Simulation summary

Crystal, Method, Remark, Result
Sb adatom on suspended graphene containing a divacancy (DV), HSE06+rVV10 on r2SCAN+rVV10 geometries, not checked against measurements; leaving the opening costs more, penetration barrier through the sheet from the landing site 0.78 eV
one Ir atom on free-standing monolayer 1H-MoTe2 with one Mo vacancy, r2SCAN+rVV10, not checked against measurements; a trap on the path costs more to leave; leaving the opening costs more, penetration barrier through the sheet from the landing site 0.59 eV
"Mo adatom on freestanding pristine h-BN monolayer, biaxially stretched by 2%", r2SCAN+rVV10, not checked against measurements; assumes that the spin changes freely, penetration barrier through the sheet from the landing site 5.54 eV
single strontium adatom on an unsupported perfect monolayer of h-BN, RPBE on r2SCAN+rVV10 geometries, not checked against measurements, penetration barrier through the sheet from the landing site 8.75 eV
one rhodium atom on free-standing graphene with a six-atom hole (one ring) whose 6 rim atoms each carry one hydrogen atom, RPBE on r2SCAN+rVV10 geometries, not checked against measurements, penetration barrier through the sheet from the landing site 0.94 eV
"1T-HfS2 monolayer, free-standing, with adjacent upper-face and lower-face S vacancies at minimum separation and one Sn atom", r2SCAN+rVV10, not checked against measurements; may not be converged; assumes that the spin changes freely; leaving the opening costs more, penetration barrier through the sheet from the landing site 0.94 eV
Sc adatom on free-standing monovacancy graphene (one C atom missing), HSE06+rVV10 on r2SCAN+rVV10 geometries, not checked against measurements; leaving the opening costs more, penetration barrier through the sheet from the landing site 4.43 eV
one Re atom on free-standing monolayer graphene with three missing atoms forming a trivacancy, rev-vdW-DF2 on r2SCAN+rVV10 geometries, not checked against measurements; leaving the opening costs more, penetration barrier through the sheet from the landing site 0.36 eV
Rh adatom on a free-standing GaS monolayer containing a single top-layer S vacancy, RPBE on r2SCAN+rVV10 geometries, "not checked against measurements; a trap on the path costs more to leave; from below, a trap on the path costs more to leave; leaving the opening costs more", "permeation barrier through the sheet from the upper side, relative to the adsorption site where the atom lands 2.17 eV; permeation barrier through the sheet from the lower side, relative to the adsorption site where the atom lands 0.34 eV"
"one Cu adatom on free-standing monolayer 1H-MoS2 with two S vacancies, one per face at the closest possible separation, under 6% biaxial tensile strain", r2SCAN+rVV10, not checked against measurements; leaving the opening costs more; this method shows no barrier at that structure, penetration barrier through the sheet from the landing site -0.03 eV
"one Rh atom on suspended single-layer 1H-WS2 with two vertically aligned S vacancies, one per face", rev-vdW-DF2 on r2SCAN+rVV10 geometries, not checked against measurements, penetration barrier through the sheet from the landing site 3.21 eV
"Mo/1T-SnS2 monolayer with one upper-face S monovacancy (one Mo atom, no substrate)", rev-vdW-DF2 on r2SCAN+rVV10 geometries, "not checked against measurements; from below, a trap on the path costs more to leave; the highest hop lies on one face, not in the crossing", "permeation barrier through the sheet from the upper side, relative to the adsorption site where the atom lands 1.31 eV; permeation barrier through the sheet from the lower side, relative to the adsorption site where the atom lands 1.80 eV"